First-principles data

cubic TaNb6Pd (Pm-3) by MACE-MPA-0 (machine-learned potential) -> shear modulus (VRH average) 52.06 GPa, modulus of elasticity (Hill average) 141.9 GPa, elastic stiffness coefficient c11 268.1 GPa, elastic stiffness coefficient c12 125.5 GPa, elastic stiffness coefficient c44 42.10 GPa, Poisson's ratio (Voigt–Reuss–Hill average) 0.363
tetragonal In2GaBi3 (I-4m2) by PET-OMat-S (machine-learned potential) -> shear modulus (VRH average) 14.94 GPa, modulus of elasticity (Hill average) 38.87 GPa, elastic stiffness coefficient c11 56.04 GPa, elastic stiffness coefficient c12 16.09 GPa, elastic stiffness coefficient c13 25.86 GPa, elastic stiffness coefficient c33 44.54 GPa
hexagonal ordered Ga0.5Al0.5Te (P-6m2) by rVV10 -> shear modulus (VRH average) 14.85 GPa, modulus of elasticity (Hill average) 37.40 GPa, elastic stiffness coefficient c11 66.62 GPa, elastic stiffness coefficient c12 19.62 GPa, elastic stiffness coefficient c13 11.38 GPa
tetragonal Y2VAsO8 (I-4m2) by PET-OMAD-S (machine-learned potential) -> shear modulus (VRH average) 53.41 GPa, modulus of elasticity (Hill average) 141.3 GPa, frequency of the highest optical mode at Γ in the computed cell 882.0 cm⁻¹, formation energy referenced to the I41/amd phases of YVO4 and YAsO4 -1.309 meV atom⁻¹, Poisson's ratio (Voigt–Reuss–Hill average) 0.323, longitudinal wave velocity of the polycrystalline aggregate 6.711 km/s
Rb3GaP2O8 (C2/m) by MACE-MPA-0 (machine-learned potential) -> shear modulus (VRH average) 32.22 GPa, modulus of elasticity (Hill average) 82.24 GPa, Poisson's ratio (Voigt–Reuss–Hill average) 0.276, longitudinal wave velocity of the polycrystalline aggregate 5.031 km/s, polycrystalline shear wave velocity 2.797 km/s, elastic-constant Debye temperature TD 377.2 K
indium orthovanadate-III by r²SCAN -> shear modulus (VRH average) 45.73 GPa, modulus of elasticity (Hill average) 116.9 GPa, Poisson's ratio (Voigt–Reuss–Hill average) 0.278, longitudinal wave velocity of the polycrystalline aggregate 5.645 km/s, polycrystalline shear wave velocity 3.128 km/s
triclinic AgAuGa2Te4 (P1) by GGA-PBEsol -> shear modulus (VRH average) 12.77 GPa, modulus of elasticity (Hill average) 32.50 GPa, Poisson's ratio (Voigt–Reuss–Hill average) 0.273, longitudinal wave velocity of the polycrystalline aggregate 2.396 km/s, polycrystalline shear wave velocity 1.339 km/s, elastic-constant Debye temperature TD 146.4 K
tetragonal BaNbCuAs2 (I-4m2) by MACE-MPA-0 (machine-learned potential) -> shear modulus (VRH average) 34.15 GPa, modulus of elasticity (Hill average) 88.43 GPa, elastic stiffness coefficient c11 113.8 GPa, elastic stiffness coefficient c12 55.42 GPa, elastic stiffness coefficient c13 50.58 GPa, elastic stiffness coefficient c33 106.4 GPa
monoclinic ordered Mg0.25Hg0.25Zn0.5Te (Cm) by PET-OMat-S (machine-learned potential) -> shear modulus (VRH average) 16.21 GPa, modulus of elasticity (Hill average) 42.50 GPa, Poisson's ratio (Voigt–Reuss–Hill average) 0.310, longitudinal wave velocity of the polycrystalline aggregate 3.268 km/s, polycrystalline shear wave velocity 1.713 km/s, elastic-constant Debye temperature TD 178.7 K
rhombohedral ordered Sn0.2Si0.3Ge0.5 (R3m) by GFN1-xTB (tight binding) -> shear modulus (VRH average) 30.49 GPa, modulus of elasticity (Hill average) 79.59 GPa, elastic stiffness coefficient c11 112.5 GPa, elastic stiffness coefficient c12 47.00 GPa, elastic stiffness coefficient c13 41.91 GPa, elastic stiffness coefficient c33 126.6 GPa
Mg3ZnSe2Te2 (R3m) by PET-OMat-S (machine-learned potential) -> shear modulus (VRH average) 15.54 GPa, modulus of elasticity (Hill average) 41.32 GPa, elastic stiffness coefficient c11 65.69 GPa, elastic stiffness coefficient c12 30.39 GPa, elastic stiffness coefficient c13 25.67 GPa, elastic stiffness coefficient c33 69.46 GPa
rhombohedral Hg2Be3S4Se (R3m) by GGA-PBEsol -> shear modulus (VRH average) 28.17 GPa, modulus of elasticity (Hill average) 74.62 GPa, elastic stiffness coefficient c11 94.45 GPa, elastic stiffness coefficient c12 43.94 GPa, elastic stiffness coefficient c13 53.76 GPa, elastic stiffness coefficient c33 175.3 GPa
cubic Zr3AuN (Pm-3m) by MACE-MPA-0 (machine-learned potential) -> shear modulus (VRH average) 58.08 GPa, modulus of elasticity (Hill average) 153.2 GPa, elastic stiffness coefficient c11 237.7 GPa, elastic stiffness coefficient c12 93.08 GPa, elastic stiffness coefficient c44 50.15 GPa, Poisson's ratio (Voigt–Reuss–Hill average) 0.319
CdHgZn2Se4 (P-42m) by Stillinger-Weber (force field) -> shear modulus (VRH average) 25.67 GPa, modulus of elasticity (Hill average) 67.22 GPa, elastic stiffness coefficient c11 88.67 GPa, elastic stiffness coefficient c12 49.58 GPa, elastic stiffness coefficient c13 42.61 GPa, elastic stiffness coefficient c33 83.22 GPa
tetragonal MnZn3Se4 (P-42m) by MACE-MPA-0 (machine-learned potential) -> shear modulus (VRH average) 20.50 GPa, modulus of elasticity (Hill average) 54.67 GPa, frequency of the highest optical mode at Γ in the computed cell 235.2 cm⁻¹, Poisson's ratio (Voigt–Reuss–Hill average) 0.333, longitudinal wave velocity of the polycrystalline aggregate 4.102 km/s, polycrystalline shear wave velocity 2.051 km/s
orthorhombic SrZnInGe2 (Imm2) by PET-OMAD-S (machine-learned potential) -> shear modulus (VRH average) 17.94 GPa, modulus of elasticity (Hill average) 48.29 GPa, Poisson's ratio (Voigt–Reuss–Hill average) 0.346, longitudinal wave velocity of the polycrystalline aggregate 3.538 km/s, polycrystalline shear wave velocity 1.715 km/s, elastic-constant Debye temperature TD 203.3 K
ScY2N3 (Immm) by GGA-PBEsol -> shear modulus (VRH average) 134.5 GPa, modulus of elasticity (Hill average) 323.3 GPa, Poisson's ratio (Voigt–Reuss–Hill average) 0.202, longitudinal wave velocity of the polycrystalline aggregate 8.080 km/s, polycrystalline shear wave velocity 4.938 km/s, elastic-constant Debye temperature TD 685.4 K
rhombohedral InAsO2 (R-3m) by SevenNet-l3i5 (machine-learned potential) -> shear modulus (VRH average) 30.88 GPa, modulus of elasticity (Hill average) 87.14 GPa, elastic stiffness coefficient c11 179.2 GPa, elastic stiffness coefficient c12 132.6 GPa, elastic stiffness coefficient c13 146.9 GPa, elastic stiffness coefficient c33 327.7 GPa
Cs2MgC2O6 (R-3m) by GGA-PBEsol -> shear modulus (VRH average) 16.32 GPa, modulus of elasticity (Hill average) 40.57 GPa, Poisson's ratio (Voigt–Reuss–Hill average) 0.243, longitudinal wave velocity of the polycrystalline aggregate 3.461 km/s, polycrystalline shear wave velocity 2.016 km/s
Cd5SnS5Te (P3m1) by r²SCAN -> shear modulus (VRH average) 12.72 GPa, modulus of elasticity (Hill average) 36.00 GPa, elastic stiffness coefficient c11 96.49 GPa, elastic stiffness coefficient c12 60.38 GPa, elastic stiffness coefficient c13 47.90 GPa
La4SbAs3 (Pm-3m) by LDA -> shear modulus (VRH average) 40.17 GPa, modulus of elasticity (Hill average) 101.4 GPa, frequency of the highest optical mode at Γ in the computed cell 173.4 cm⁻¹, formation energy referenced to the Fm-3m phases of LaSb and LaAs 36.76 meV atom⁻¹, Poisson's ratio (Voigt–Reuss–Hill average) 0.262, longitudinal wave velocity of the polycrystalline aggregate 4.406 km/s
triclinic AgCuCdSnSeS3 (P1) by GGA-PBEsol -> shear modulus (VRH average) 19.48 GPa, modulus of elasticity (Hill average) 53.14 GPa, frequency of the highest optical mode at Γ in the computed cell 310.4 cm⁻¹, formation energy referenced to the I-4 phases of AgCuCdSnSe4 and AgCuCdSnS4 1.560 meV atom⁻¹, Poisson's ratio (Voigt–Reuss–Hill average) 0.364, longitudinal wave velocity of the polycrystalline aggregate 4.170 km/s
orthorhombic Ti3Ir2ZnGa2Al (Amm2) by SevenNet-0 (machine-learned potential) -> shear modulus (VRH average) 28.98 GPa, modulus of elasticity (Hill average) 80.82 GPa, Poisson's ratio (Voigt–Reuss–Hill average) 0.394, longitudinal wave velocity of the polycrystalline aggregate 4.249 km/s, polycrystalline shear wave velocity 1.776 km/s, elastic-constant Debye temperature TD 241.1 K
rhombohedral NaRhSe2 (R-3m) by MACE-MPA-0 (machine-learned potential) -> shear modulus (VRH average) 20.90 GPa, modulus of elasticity (Hill average) 53.83 GPa, elastic stiffness coefficient c11 102.8 GPa, elastic stiffness coefficient c12 41.09 GPa, elastic stiffness coefficient c13 24.29 GPa, elastic stiffness coefficient c33 41.78 GPa